C₁₇H₁₅NO₄ (P1, No. 1), (001)-plane biaxial strain: +2%
functional: HSE06+D3(BJ)
computed E_g^dir: 3.381 eV

GeAs₂Te₄ (R3̄m, No. 166), under uniaxial strain of -1% in the [112̄0] direction
functional: HSE06
computed E_g^dir: 0.468 eV

Al4N2AsSb (Pmm2), -1% biaxial strain in the (100) plane
functional: r2SCAN
remark: doubtful: the k-mesh, or the interpolation on it, may be too coarse
cell volume per atom: 16.2 Å³/atom

Ag2CO3 (P21/m), +1.5% uniaxial strain along [100]
functional: LAK
conduction-band effective mass: 0.66 m_e